* HCHO adsorbed on Si(100)-(2×1), with one Cl on each dimer atom, coverage 0.85 per nm², intact: r2SCAN+rVV10 (remark: at best metastable, as a reacted form is lower in r2SCAN+rVV10) closest-contact distance between adsorbate C and surface Cl atoms not bonded to each other 3.28 Å, maximum adsorption-induced C–O bond length change 0.002 Å, maximum adsorption-induced C–H bond length change 0.001 Å